1. SnSi3 in Pmmn, neutral Si-on-Sn antisite, 32-atom cell, Sn-rich: GAM (remark: doubtful: it includes the strain energy of another functional's geometry) formation energy E_f -0.39 eV
2. monoclinic molybdenum nickel silicide (Mo9NiSi6) in C2, neutral Si-site vacancy (V_Si) (next to 8 Mo and 2 Si), 32-atom cell, from the pure elements: PBEsol formation energy E_f 2.45 eV
3. CrHfCN in P3m1, neutral Hf-on-Cr antisite (site 1 of 3), 48-atom cell, from the pure elements: PET-OMat-S (machine-learned potential) formation energy E_f -2.29 eV
4. HfZrSn2S8 in C2/m, neutral S vacancy (next to 2 Sn and 1 Zr), 24-atom cell, from the pure elements: optPBE-vdW formation energy E_f 1.38 eV
5. trigonal francium rubidium bromide (FrRb2Br3) in P-3m1, neutral Fr-site vacancy (V_Fr), 24-atom cell, from the pure elements: N12 formation energy E_f 4.28 eV
6. triclinic Pb7S2Se2Te3 in P-1, neutral Se-on-Te antisite defect (Se_Te) (site 2 of 2), 28-atom cell, from the pure elements: HSE06 (remark: doubtful: it includes the strain energy of another functional's geometry) formation energy E_f -0.27 eV
7. tetragonal Zn3S2Se in I-4m2, neutral S-on-Se antisite defect (S_Se), 30-atom cell, from the pure elements: GAM formation energy E_f -0.29 eV
8. tetragonal magnesium rhodium silicide (MgRh2Si) in P4/mmm, neutral Rh-on-Si antisite defect (Rh_Si), 32-atom cell, from the pure elements: HSE06 (remark: doubtful: it includes the strain energy of another functional's geometry) formation energy E_f 2.46 eV
9. trigonal barium strontium titanium oxide (BaSr2Ti3O9) in P-3m1, neutral Ti-site vacancy (V_Ti) (site 1 of 2), 30-atom cell, from the pure elements: r2SCAN formation energy E_f 15.88 eV
10. monoclinic ordered Si0.5Sn0.5 in C2, neutral Sn-site vacancy (V_Sn) (site 3 of 3), 30-atom cell, Sn-rich: PBEsol formation energy E_f 1.90 eV
11. trigonal PtTiSe3Te in P3m1, neutral Se-on-Te antisite defect (Se_Te), 24-atom cell, from the pure elements: optB86b-vdW (remark: doubtful: it includes the strain energy of another functional's geometry) formation energy E_f -0.23 eV
12. tetragonal Hf-Pd-Bi compound Hf2Pd9Bi in P4/mmm, neutral Pd-site vacancy (V_Pd) (site 3 of 4), 24-atom cell, from the pure elements: vdW-DF2 (remark: doubtful: it includes the strain energy of another functional's geometry) formation energy E_f 1.01 eV
13. NbFeB4 in P6/mmm, neutral Fe vacancy, 24-atom cell, from the pure elements: HSE06 (remark: doubtful: it includes the strain energy of another functional's geometry) formation energy E_f -1.07 eV
14. fluorite plutonia, neutral O-site vacancy (V_O), 24-atom cell, Pu-rich: r2SCAN formation energy E_f -2.46 eV
15. triclinic La-Ru-Ga compound La4RuGa2 in P1, neutral Ru-on-La antisite defect (Ru_La) (site 4 of 8), 28-atom cell, from the pure elements: OFR2 (remark: doubtful: it includes the strain energy of another functional's geometry) formation energy E_f 1.53 eV
16. orthorhombic Pd-In compound Pd13In3 in Amm2, neutral Pd-site vacancy (V_Pd) (site 5 of 7), 32-atom cell, Pd-rich: GAM (remark: doubtful: it includes the strain energy of another functional's geometry) formation energy E_f 1.31 eV
17. tetragonal calcium lanthanum indium oxide (CaLa2InO) in P4/mmm, neutral In-on-La antisite defect (In_La), 30-atom cell, from the pure elements: SevenNet-l3i5 (machine-learned potential) formation energy E_f 1.01 eV
18. trigonal molybdenum chromium carbide (MoCrC2) in P-3m1, neutral Cr-site vacancy (V_Cr) (site 2 of 2), 32-atom cell, from the pure elements: HSE06 (remark: doubtful: it includes the strain energy of another functional's geometry) formation energy E_f 4.03 eV
19. tetragonal Rh-Pt-In compound Rh2PtIn in P4/mmm, neutral Pt-site vacancy (V_Pt), 32-atom cell, from the pure elements: rMS-RPBEl (remark: doubtful: it includes the strain energy of another functional's geometry) formation energy E_f 2.02 eV
20. orthorhombic Nb-Cr compound Nb5Cr in Cmmm, neutral Cr-site vacancy (V_Cr), 24-atom cell, Cr-rich: PET-OMat-S (machine-learned potential) formation energy E_f 2.03 eV
21. tetragonal Fe-Ni-Zn compound Fe2Ni9Zn in P4/mmm, neutral Ni-site vacancy (V_Ni) (site 1 of 4), 48-atom cell, from the pure elements: PBEsol formation energy E_f 1.42 eV
22. rhombohedral cobalt copper sulfide (Co3Cu3S8) in R-3m, neutral S-site vacancy (V_S) (next to 2 Co and 2 Cu), 28-atom cell, from the pure elements: PET-OMat-S (machine-learned potential) formation energy E_f 1.19 eV
23. trigonal Pd-Au-In-Sn compound PdAu3In3Sn3 in P3m1, neutral In-site vacancy (V_In) (next to 1 Au, 3 Pd and 6 Sn), 30-atom cell, from the pure elements: HSE06 (remark: doubtful: it includes the strain energy of another functional's geometry) formation energy E_f 1.32 eV
24. KLa2TaO6 in R3, neutral Ta-on-La antisite (site 2 of 2), 30-atom cell, from the pure elements: PBEsol formation energy E_f 3.84 eV
25. monoclinic VMoS2Se2 in Pm, neutral Se-site vacancy (v_Se) (site 3 of 4), 24-atom cell, from the pure elements: rVV10 formation energy E_f 1.60 eV
26. TiBiAl2O6 in R3, neutral Ti vacancy, 40-atom cell, from the pure elements: BEEF-vdW (remark: doubtful: it includes the strain energy of another functional's geometry) formation energy E_f 1.53 eV
27. trigonal niobium molybdenum aluminum carbide (Nb2MoAlC2) in P3m1, neutral Mo-on-Al antisite defect (Mo_Al) (next to 6 Al, 3 Mo and 3 Nb), 48-atom cell, from the pure elements: PBEsol (remark: doubtful) formation energy E_f 1.57 eV
28. cubic Mg-Ir-In compound MgIr2In in Fm-3m, neutral In-site vacancy (V_In), 32-atom cell, from the pure elements: r2SCAN (remark: doubtful) formation energy E_f 4.37 eV
29. rhombohedral ordered CdS0.5Se0.5 in R3m, neutral O interstitial defect (O_i), 48-atom cell, from the pure elements: r2SCAN+D3(BJ)-ATM formation energy E_f 0.00 eV
30. rhombohedral La8As4PSe3 in R-3m, neutral As-site vacancy (V_As) (site 2 of 2), 32-atom cell, from the pure elements: HSE06 (remark: doubtful: it includes the strain energy of another functional's geometry) formation energy E_f 4.40 eV
31. orthorhombic VCl2I in Amm2, neutral I self-interstitial (I_i), 32-atom cell, from the pure elements: rVV10 formation energy E_f 1.12 eV
32. tetragonal CuNpPO in P4/nmm, neutral Cu-on-P antisite defect (Cu_P), 32-atom cell, from the pure elements: MACE-MPA-0 (machine-learned potential) formation energy E_f 2.05 eV